Simulation summary

atomic H on PtSi(011) (axes b < a < c, Si-terminated) already carrying 5.1 H per square nanometre, surface cell area 1.58 nm² / rev-vdW-DF2 / smallest bond length between H of the adsorbate and Pt of the surface: 1.63 Å